Simulation summary

PBEsol on r²SCAN geometries predicts that K diffusion by exchange with a vacancy in RhAl [Pm-3m] (on the Al sublattice, in a pair with one Al vacancy) (remark: the same calculation in r2SCAN missed its lab check; an upper bound) has a diffusion activation energy at constant vacancy concentration of 2.01 eV.
PBEsol on r²SCAN geometries predicts that Bi migration by the vacancy mechanism in HfB2 [P6/mmm] (on Hf's site, paired with a vacancy of Hf) (remark: the same calculation in r2SCAN missed its lab check; may not be converged with the cell's size; an upper bound) has a diffusion activation energy at constant vacancy concentration of 5.51 eV.